Compound & Symmetry & Theory & Volume [Å³ per atom] \\
\hline
trigonal Zn3Li5NaSe3S3 & P31m & r²SCAN & 18.6 \\
Li3SrNiBi5 & C2/m & r2SCAN+rVV10 & 25.1 \\
Ba2HgTeO6 & Fm-3m & r2SCAN+rVV10 & 15.0 \\
monoclinic CrMg2H6 & C2/c & r²SCAN & 8.7 \\